DFT results

| Crystal | System | Functional | Remark | Initial (pre-modification) average ICOHP of the surviving Al–Al back bonds of a lifted surface Al that gains 4 S from the added atoms [eV] | ICOHP_avg of the unbroken back bonds to Al following modification (raised surface Al bearing 4 added S) [eV] |
|---|---|---|---|---|---|
| S-covered Al(110) at a coverage of 13.3 S atoms/nm², starting from the clean surface | 0.90 nm² cell | r²SCAN+rVV10 | a rebuilt layer, which a real surface needn't reach; from a provisional projection | -2.69 | -0.61 |